| Formula | Symmetry | Theory | Net moment [μB/atom] |
|---|---|---|---|
| K4CuO4 | I-42m | r²SCAN | 0.00 |
| MnSbO2(OH) | Cc | r2SCAN+U | 0.00 |